First-principles data

| crystal | symmetry | system | functional | remark | mean outward relaxation of the nearest neighbours around the defect [Å] | maximum host-atom displacement Δr_max [Å] |
|---|---|---|---|---|---|---|
| La₂Ir₄CuGa₃ | #115 | neutral V_Ga (4-fold site), 30-atom cell | r²SCAN | - | 0.040 | 0.117 |
| Mg₂Rh₅NiB₂ | #127 | neutral V_Ni, 40-atom cell | r²SCAN | - | -0.053 | 0.116 |
| Sc₄Ru₃In | #123 | neutral V_Ru (site 2 of 3), 32-atom cell | r²SCAN | - | 0.043 | 0.094 |
| FeAg3F7 | Cmmm | neutral Ag vacancy (8-fold site), 33-atom cell | r²SCAN | not the ground state | 0.213 | 0.377 |